{"formula": "SrY3Mg2", "sg": "P6/mmm", "xc": "GGA-PBEsol", "lowest optical vibration at Γ [cm⁻¹]": -53, "highest vibration at Γ, without the longitudinal shift [cm⁻¹]": 246}
{"formula": "tetragonal NbH", "sg": "I4̄m2, #119", "xc": "r²SCAN", "volume [Å³/atom]": 10.4}